Calculated properties

Ga3AlN4 (space group P-43m), +0.8% biaxial strain in the (001) plane by PET-OMat-S (machine-learned potential) → volume 11.6 Å³/atom
Cd4ZnSTe4 (space group R3m, No. 160) by PET-OMAD-S (machine-learned potential) → volume 30.9 Å³/atom
MgSb2 (space group Immm, No. 71) by DFT-HSE06 → density of states within about 0.2 eV of the Fermi level 0.274 states/eV per atom
TiMnRhPb (space group F-43m) by DFT-PBEsol → bulk modulus 189 GPa
FePt2Cd (space group P4/mmm, No. 123) by DFT-r2SCAN → density of states within about 0.2 eV of the Fermi level 0.484 states/eV per atom, mean Fermi velocity 5.072 10⁵ m/s, spin polarisation near the Fermi level -58.84 %, largest spin moment on one atom 3.443 μB
ScSb3SeTe5 (space group Pm, No. 6) by DFT (LDA) → energy of formation -0.44 eV/atom
In2Al3As5 (space group I-4m2) by WC → calculated band gap 0.93 eV
AgCuIn2Se4 (space group I-42m, No. 121) by DFT-r2SCAN (remark: doubtful) → lattice thermal conductivity along the c axis at 300 K 2.082 W/(m K)
ZnPd5As (space group P4/mmm, No. 123) by DFT-PBEsol (remark: without LO-TO splitting) → top optical phonon 250 cm-1
FeIr5 (space group Cmmm, No. 65) by DFT-r2SCAN → calculated band gap 0.00 eV
Mg2HgZn3Se6 (space group P3m1) by DFT-PBEsol → lowest optical phonon at the zone centre (negative if imaginary) 20.31 cm⁻¹
manganese aluminum (MnAl) (space group Pm-3m, No. 221), (111) plane strained biaxially by -1% by r2SCAN+SOC → calculated band gap 0.00 eV
Al2Se2Te (space group I4_1md, No. 109), external pressure of 4 GPa by DFT-PBEsol → volume 24.6 Å³/atom
SrAg5 (space group P6/mmm) by DFT-r2SCAN (remark: without LO-TO splitting) → top optical phonon 185 cm-1
Cu2AgZn (space group P4/mmm, No. 123) by DFT-HSE06 (remark: doubtful: it relaxed to a cell whose proportions differ from the given one's by over 8%) → lowest optical phonon at the zone centre (negative if imaginary) 115.0 cm⁻¹
Zr6PtCu (space group Pm-3, No. 200) by MACE-MPA-0 (machine-learned potential) → volume 20.2 Å³/atom
InGaAlN3 (space group Cmc2_1, No. 36) by PET-MAD-S 1.6 (machine-learned potential) (remark: without LO-TO splitting) → top optical phonon 741 cm-1
AgAl7 (space group P4/mmm) by DFT-PBEsol → phonon-limited resistivity at 300 K 5.3 μΩ cm
BaCuGe2 (space group R-3m) by AM05 → mean Fermi velocity 6.324 10⁵ m/s
NaInS2 (space group I-42d) by DFT (LDA) (remark: doubtful: it includes the strain energy of another functional's geometry) → energy of formation -0.92 eV/atom
MgSnS2 (space group P6_3mc, No. 186) by r2SCAN+rVV10 (remark: without LO-TO splitting) → top optical phonon 378 cm-1
NaLiGeF6 (space group P312, No. 149) by DFT-PBEsol → static permittivity 5.2
Ca3GaO (space group Pm-3m, No. 221) by DFT-HSE06 → volume 22.0 Å³/atom
TiRuIrIn (space group F-43m) by mBEEF → density of states within about 0.2 eV of the Fermi level 0.127 states/eV per atom
orthorhombic copper germanide, -0.5% uniaxial deformation along [001] by DFT-r2SCAN → density of states within about 0.2 eV of the Fermi level 0.261 states/eV per atom, energy relative to the unstrained cell 0.071 meV/atom, uniaxial stress, positive in tension -0.531 GPa
Al4PtNi (space group Cmmm) by EAM (force field) (remark: doubtful: it relaxed to a cell whose proportions differ from the given one's by over 8%) → lowest optical phonon at the zone centre (negative if imaginary) 129.3 cm⁻¹
Hg3Be2Se5 (space group R3m, No. 160) by SevenNet-0 (machine-learned potential) → shear modulus (Hill average) 12.13 GPa, Young's modulus (Hill average) 33.77 GPa, elastic constant C11 63.02 GPa, elastic constant C12 44.19 GPa, elastic constant C13 39.83 GPa, elastic constant C33 107.5 GPa
TaCuIrAl (space group Pmmm) by DFT-r2SCAN → bulk modulus 210 GPa
AuCu2Al (space group Pmmm) by DFT-HSE06 (remark: doubtful: the k-mesh, or the interpolation on it, may be too coarse) → density of states within about 0.2 eV of the Fermi level 0.242 states/eV per atom, mean Fermi velocity 11.64 10⁵ m/s
V2CuGa (space group P4/mmm) by HISS → calculated band gap 0.00 eV
B1 barium oxide, +2.4% [001] uniaxial strain, lateral dimensions fixed by DFT-HSE06 → calculated band gap 3.31 eV; vs experimental value: unstrained BaO (Fm-3m): band gap 4.2 eV (single crystal)
VRh (space group Pmma) by DFT-HSE06 → calculated band gap 0.00 eV